Simulation summary

Task: estimate the HSE06 on r2SCAN geometries result for a Ga atom (neighbours O at 1.80, 1.85 and 1.87 Å; nearest metal Ga at 2.74 Å; 1.58 Å from the defect) at an O vacancy (charge +1; the missing O was bonded to 3 Ga and 1 Zn; nearest metals Ga at 1.6 Å, Ga at 1.9 Å, Zn at 2.6 Å, Ga at 2.8 Å and Ga at 3.6 Å) in amorphous ternary oxide containing gallium and zinc in a mole ratio of 5 to 1 (remark: a learned potential made the glass; this form is never the stable one in HSE06).
Answer: net s spin on the atom (in its PAW sphere) 0.037 electrons, net p spin on the atom (in its PAW sphere) 0.076 electrons and net d spin on the atom (in its PAW sphere) 0.023 electrons

Task: estimate the RPBE result for interstitial N at the coincidence interface of B20 CoSi(001) with Ru(0001) (1 solute per 0.96 nm², 5:15 surface unit cell match, twist angle 11.6°, Ru strain 2.5% and -1.4%) (remark: not checked against measurements; an idealized interface, with no sites tried inside the Ru; the interface was relaxed in a higher electronic state).
Answer: segregation energy from an interstitial site in bulk CoSi (negative if bound) (most stable site) -2.03 eV